DFT results

crystal & symmetry & system & method & remark & result \\
\hline
Si(111) covered by 1 ML F (one per top Si atom) & - & etch step (*Si)SiF3 + HF(g) → *SiH + SiF4(g) (HF breaking the last Si-Si back bond; once the site has reacted with 2 F2), 1.15 nm² cell & r2SCAN+rVV10 & not checked against measurements; an adsorbed atom starts beneath the surface & reactant adsorption energy before reaction (negative means binding) -0.30 eV; energy of the separated products relative to the separated reactants -1.91 eV; reaction energy before product desorption, relative to the separated reactants -2.25 eV; desorption energy of the gaseous reaction product 0.35 eV \\
amorphous InGaZnO4 of low density (5.24 g/cm³) & - & Zn atom (bonded to 3 O at 1.85 to 1.91 Å), defect-free, quenched sample 1 & r2SCAN with semicore states & such values missed their lab check; a learned potential made the glass & ⁶⁷Zn NMR quadrupolar coupling parameter C_Q 54.0 MHz \\
Si(001)/SiO$_2$ system & - & Si dangling bond (backed by three Si, a model of the Pb1 centre) near the interface, 0.6 Å into the Si from interface 2, total charge 0, reaction: Si-H + H′2 → Si-H′ + HH′ & DFT-r2SCAN & one path at one site in one model; only H's modes are counted; the same calculation in HSE06 missed its lab check & zero-point energy of the transition state minus that of the reactant state, with hydrogen -0.028 eV; ZPE correction to the forward barrier (D) -0.020 eV; ΔZPE‡_rev (H) -0.021 eV; ZPE correction to the reverse activation energy (D) -0.015 eV; zero-point vibrational energy (ZPVE) correction to the energy of reaction, with H -0.007 eV; ΔE$_{ZPE}$ (reaction, D) -0.005 eV \\
SiO$_2$(101) (α-cristobalite, single SiOH: 4.9 nm⁻²) & - & C atom (in C12H34HfN4; bonded to 3 H and N; C-N 1.48 Å; one of 3 alike) of reacted Hf(NEtMe)4 (turned into C12H34HfN4 (with H2 from the slab, on O)), coverage 0.61 per nm² & r2SCAN ΔSCF on r2SCAN+rVV10 geometries & not checked against measurements; other products may be lower & binding-energy offset of the C 1s photoemission line from that of C bonded to one N and 3 H in Hf(NMeEt)4 gas 0.67 eV; initial-state C 1s binding energy shift with respect to C bound to 3 H and N in gaseous TEMAH 1.19 eV; C 1s BE shift due to core-hole screening, relative to C coordinated by 3 H and N in gas-phase TEMAH -0.52 eV \\
dissociation of adsorbed CH$_3$C(CH$_2$)(CH$_3$)N into CH$_3$C(CH$_2$)CH$_3$* and N* on Si-terminated Mo$_3$Si(110) & - & - & r2SCAN+rVV10//rev-vdW-DF2 & not checked against measurements & reaction energy at infinite separation of the adsorbed species 1.10 eV \\
HfCp2Cl2 adsorbed on amorphous Al2O3 with 7.2 OH per nm² & - & coverage 0.90 per nm², intact & HSE06-D3//r2SCAN+rVV10 & not checked against measurements; one small patch, and a learned potential made the glass; the surface is metastable, as it has a lower form & ΔE$_{ads}$ (negative means binding) -1.53 eV \\
ferroelectric orthorhombic zirconia & - & point defect H$_{i}$ & DD-RSH-CAM & - & closest hydrogen–oxygen distance, charge state +1 0.97 angstrom; closest hydrogen–zirconium distance, charge state -1 1.99 angstrom \\
(001) SnF$_4$ & - & reaction Sn* + 4 F* + 2 Al(CH3)3(g) → Sn vacancy + SnF2(CH3)2(g) + 2 AlF(CH3)2(g) at a top Sn atom (originally bonded to 6 F), 1.65 nm² cell & rev-vdW-DF2//r2SCAN+rVV10 & r2SCAN+rVV10 missed its lab check on which materials etch & net reaction energy per atom removed -0.02 eV \\
Si_Ni defect at the Σ9 (221)[1$\bar{1}$0] symmetric tilt GB in CsCl-type NiAl & - & 1.35 solute atoms per nm² & LAK + Landauer transport & the same calculation in r2SCAN missed its lab check on pure metals' clean boundaries; a lower structure may exist; may not be converged & Δγ$_{GB}$ (specific resistance change from the clean GB) -0.090 fΩ m²; area-specific resistance 1.09 fΩ m²; mean electron reflection probability 53.6 %; ballistic Landauer conductance per unit area 0.4911 ×10¹⁵ S/m² \\
gaseous MnMe⁻ & - & sextet, anion of: methylmanganese & ωB97X-D3(BJ) & - & ZPE 0.882 eV; min. harmonic vib. freq. 332 cm-1; largest harmonic wavenumber 3042 cm-1 \\
gas-phase DEA reaction e⁻ + HBr → Br + H⁻ & - & - & PBE0-D3(BJ)//ωB97X-D3(BJ) & not checked against measurements & thermodynamic threshold energy at 0 K 3.03 eV \\
monoclinic hafnium oxide & P2$_1$/c, #14 & point defect V$_{O}$, charge -2, spin 1, on the O site with 4 Hf at a mean 2.20 Å, about C1 symmetry, nucleus: Hf with 6 O at 2.10 to 2.26 Å, with the most spin & DFT-HSE06 & the ground state is unsure & Voronoi spin population of the atom 0.367 electrons; site-projected net spin of s character (PAW sphere) 0.003 electrons; p-orbital spin population in the atom's PAW sphere 0.007 electrons; N$_d$↑ − N$_d$↓ in the atom's PAW sphere 0.233 electrons \\
asymmetric 12.7° tilt grain boundary about [110], (-6 6 7)/(-7 7 5) in bcc Mo & - & - & RPBE & not checked against measurements & excess energy of the grain boundary per unit area 1.25 J m⁻² \\
alpha-arsenic telluride & C2/m, #12 & point defect Si$_{i}$, in the growth that favours it most, with chemical potentials relative to the elements of -0.28 eV for Si & r2SCAN+rVV10 with HSE06 band edges & a lower state may be missing; the defect may not keep this charge in a larger cell; not checked against measurements & formation energy at the VBM for charge state +3 0.48 eV \\
gas-phase dissociative ionization e⁻ + AlH2(NHtBu) → AlH2 + NHtBu⁺ (rearranged) + 2 e⁻ & - & - & PBE0-D3(BJ)//ωB97X-D3(BJ) & not checked against measurements & thermodynamic threshold energy at 0 K 9.10 eV \\
tantalum carbide & Fm$\bar{3}$m, #225 & point defect Ag$_{Ta}$, rich limits set by the pure elements or spontaneous vacancies, ignoring other compounds & DFT-r2SCAN & not checked against measurements & E$_{sol}$(Ag), Ta-rich, μ_Ag = E$_{bulk}$(Ag) 4.76 eV; E$_{sol}$(Ag), C-rich, μ_Ag = E$_{bulk}$(Ag) 4.13 eV \\